Simulation summary

One impact of a neutral 25 eV Xe atom on amorphous SiO2 covered with Si-CH3 at 4.1 per 100 Å² (incident along the normal, on a line that passes 0.98 Å from H 1.2 Å above the top and 1.54 Å from H 1.4 Å above the top, slab at 0 K) was studied in r2SCAN+rVV10 on r2SCAN geometries (remark: not checked against measurements; a longer run might end differently; one trajectory, not a mean; a learned potential made the glass), where its permanent energy change from the Xe impact (relaxed slab with the Xe and any ejected species at rest, vs. untouched slab and free projectile) equals 1.40 eV.

Within PBEsol on r2SCAN geometries, one impact of a neutral 25 eV Kr atom on Cl:Si0.5Ge0.5(100)-2×1 with one terminal Cl on each of the two atoms of every dimer (normal incidence at 0 K, aimed 0.1 Å off the highest Si, the path missing an Cl 1.9 Å above the top by 0.64 Å and a top-level Si by 0.10 Å) (remark: not checked against measurements; one trajectory, not a mean) is found to have a reaction energy for initial slab + free projectile → relaxed slab + outgoing species at rest of 4.49 eV.

One impact of a neutral 25 eV He atom on H-terminated Si(100)-(2×1) (one H per dimer atom) (normal incidence at 0 K, aimed 0.1 Å off the highest Si, the path missing an H 1.4 Å above the top by 0.58 Å and a top-level Si by 0.10 Å) was studied in r2SCAN+rVV10 on r2SCAN geometries (remark: not checked against measurements; a longer run might end differently; one trajectory, not a mean), where its reaction energy for initial slab + free projectile → relaxed slab + outgoing species at rest equals 3.50 eV.

Within r2SCAN meta-GGA, one impact of a neutral 25 eV Ne atom on rearranged form of amorphous Si3N4 with F and NH (incident along the normal, aimed at a point 0.1 Å from the highest Si atom, on a line that passes 0.69 Å from F 0.6 Å above the top and 0.10 Å from Si 0.8 Å below the top, slab at 0 K) (remark: not checked against measurements; one trajectory, not a mean; a learned potential made the glass) is found to have a reaction energy for initial slab + free projectile → relaxed slab + outgoing species at rest of 4.18 eV.